First-principles data

formula, space group, system, method, remark, result
CaVB4, P6/mmm, "neutral B vacancy, 24-atom cell, from the pure elements", PBEsol, -, formation energy 2.95 eV
W3Se3S2Te, Cm, -, HSE06+D3, -, density 8.929 g/cm³; mean distance to the nearest neighbour 2.469 Å; lattice constant a 5.647 Å; lattice constant b 9.784 Å; lattice constant c 6.886 Å; β of the conventional cell 106.6 °
Zr-Ti-Mo-Cu compound ZrTiMoCu, F-43m, -, HSE12s, -, density of states within about 0.4 eV of the Fermi level 0.625 states/eV per atom
Y5Bi4S, I4/m, -, TASK, -, density of states within about 0.4 eV of the Fermi level 0.229 states/eV per atom
titanium indium nitride (Ti2InN), R-3m, "tin substitutional on indium, 1 out of 7", LDA, -, density of states within about 0.4 eV of the Fermi level 0.605 states/eV per atom
K2PbSeTe, P21/m, "(010) facet, 9.0-Å-thick slab", PET-MAD-S 1.6 (machine-learned potential), -, surface energy 0.18 J/m2
Ni-Au-Zn compound Ni6AuZn5, P2/m, -, r2SCAN+rVV10, -, formation energy -0.19 eV/atom
ZrSeHI, R3m, "free-standing 2D crystal, layer number N = 1", HSE12s, -, calculated band gap 2.58 eV
thorium lead iodide (ThPbI6), P-31c, "selenium substitutional on iodine, 1 out of 24", HSE06, -, calculated widest gap near the Fermi level 1.523 eV; calculated gap between filled and empty levels 1.304 eV; net spin moment of the cell 1 μB; largest spin moment on one atom 0.528 μB
Hf2PtSe3Te3, -, free-standing 2D crystal, PBEsol, doubtful, electron affinity 4.39 eV
yttrium scandium aluminum nitride (Y2Sc2AlN5), C2/m, -, TASK, -, hole mass (harmonic mean over directions) 0.434 m_e
Pt-Pd compound Pt2Pd, I4/mmm, "(110) facet, 5.9-Å-thick slab", r2SCAN, -, mean distance to the nearest neighbour 2.725 Å; distance between the film's outermost nuclei 4.049 Å; shortest distance between two atoms 2.710 Å
La3Ni4Si2, C2/m, "(010) surface, 6.0 Å film", HSE06, doubtful: it includes the strain energy of another functional's geometry, surface energy 1.37 J/m2
zirconium nickel phosphide (Zr4NiP), P4/mcc, "platinum substitutional on nickel, Pt doping level: 25%", r2SCAN+rVV10+SOC, -, density of states within about 0.4 eV of the Fermi level 0.825 states/eV per atom
Y-Ti-Ir-Al compound YTiIr2Al, I-4m2, "(100) facet, 8.0-Å-thick slab", r2SCAN+SOC, -, work function 3.80 eV
Zn3STe2, C222, "Al substituting for Zn (next to 4 Te), 1 in 12", HSE06, doubtful: it includes the strain energy of another functional's geometry, substitution energy 1.16 eV
Pd2Ni3GeSi3, Amm2, "(010) facet, 10.7-Å-thick slab", vdW-DF3-opt2, doubtful: it includes the strain energy of another functional's geometry, surface energy 1.70 J/m2
Mg4Zn3CdTe8, C2, -, r2SCAN+D3(BJ), -, mean electron effective mass 0.16 m_e
Rh-Ni-Cu compound RhNiCu2, C2/m, "(010) facet, 7.7-Å-thick slab", HSE06, -, net magnetic moment 0.46 μB/atom
lead mercury telluride (Pb5HgTe6), C2/m, -, LDA, doubtful: it includes the strain energy of another functional's geometry, formation energy -0.27 eV/atom
lead cadmium sulfide (Pb2CdS3), Imm2, -, r2SCAN+rVV10, -, mean electron effective mass 0.24 m_e
PbB4O7, Pmn21, "indium substitutional on lead, 1 out of 4", r2SCAN, -, substitution energy 1.25 eV
Ba2V2Ni2As3P, C2, -, SOGGA, doubtful: it includes the strain energy of another functional's geometry, formation energy -0.77 eV/atom
iridium platinum sulfide (IrPt2S6), C2/m, "free-standing 2D crystal, 2L", rev-vdW-DF2, -, work function 5.88 eV
Mg3Zn5S5Te3, P3m1, "neutral vacancy on the zinc sublattice (site 3 of 5), 48-atom cell, μi = μi(pure element)", r2SCAN, -, formation energy 3.88 eV
nickel silicide (Ni5Si), Cmmm, "(010) facet, 15.3-Å-thick slab", PBEsol, -, work function 4.99 eV
Cu-Al compound Cu8Al3, C2/m, "(100) facet, 8.0-Å-thick slab", HSE06, -, work function 4.30 eV
cobalt aluminum cadmium silicide (Co12Al11CdSi6), P31m, -, r2SCAN, -, lattice constant a 6.705 Å; lattice constant c 9.918 Å
Bi3InSe6, Cmc21, "(110) surface, 8.9 Å film", HSE06, -, calculated smallest direct gap 2.202 eV
Cr-Ni compound CrNi3, P4/mmm, "neutral chromium on the nickel site (next to 12 Ni), Cr-rich environment, 36 atoms per supercell", PBEsol, doubtful, formation energy 0.10 eV
osmium ruthenium phosphide (OsRuP4), P2/m, "manganese substitutional on ruthenium, 1 out of 8", LDA, -, calculated gap between filled and empty levels 0.000 eV
Zr-Ta-Nb compound ZrTa8Nb2, C2/m, -, r2SCAN, -, lattice constant a 17.05 Å; lattice constant b 3.315 Å; lattice constant c 7.458 Å; density 14.11 g/cm³; mean distance to the nearest neighbour 2.837 Å; β of the conventional cell 105.6 °